{"compound": "Mg5Ga", "space_group": "Amm2", "method": "DFT-r2SCAN", "mean Mg Bader volume [Å³]": 15.0, "mean Ga Bader volume [Å³]": 40.8}
{"compound": "Cs3RbTe2O8", "space_group": "P-3m1", "method": "DFT-r2SCAN", "mean Cs Bader volume [Å³]": 37.1, "mean Rb Bader volume [Å³]": 24.8, "mean Te Bader volume [Å³]": 13.2, "mean O Bader volume [Å³]": 20.3}
{"compound": "LiAcO2", "space_group": "Cmcm", "method": "DFT-r2SCAN", "mean Li Bader volume [Å³]": 2.8, "mean Ac Bader volume [Å³]": 21.0, "mean O Bader volume [Å³]": 15.4}
{"compound": "BaScPd", "space_group": "P4/nmm", "method": "DFT-r2SCAN", "mean Ba Bader volume [Å³]": 40.0, "mean Sc Bader volume [Å³]": 13.6, "mean Pd Bader volume [Å³]": 45.5}
{"compound": "LaNi4Cu", "space_group": "P-6m2", "method": "DFT-r2SCAN", "mean La Bader volume [Å³]": 19.4, "mean Ni Bader volume [Å³]": 13.3, "mean Cu Bader volume [Å³]": 12.4}
{"compound": "Cs8Au3I4", "space_group": "C2/m", "method": "r2SCAN+rVV10", "mean Cs Bader volume [Å³]": 45.7, "mean Au Bader volume [Å³]": 56.6, "mean I Bader volume [Å³]": 62.6}
{"compound": "SrLaAgSe3", "space_group": "Pnma", "method": "r2SCAN+rVV10", "mean Ag Bader volume [Å³]": 20.0, "mean Sr Bader volume [Å³]": 20.1, "mean La Bader volume [Å³]": 21.4, "mean Se Bader volume [Å³]": 35.2}
{"compound": "LaCuZn", "space_group": "C2/m", "method": "DFT-r2SCAN", "mean La Bader volume [Å³]": 23.2, "mean Cu Bader volume [Å³]": 19.4, "mean Zn Bader volume [Å³]": 19.8}